Simulation summary

When Cu3NbTe3S (R3m) is calculated with r2SCAN+rVV10, the magnetic moment per atom is 0.0 Bohr magnetons per atom. When ThMnAl (P4/nmm) is calculated with r2SCAN, the atomic volume is 23 Å³ per atom. When FeMoO(PO4) (C2/c) is calculated with r2SCAN+U, the atomic volume is 12 Å³ per atom. When KGaMo2O8 (P-3) is calculated with r2SCAN, the computed direct band gap is 4.52 eV.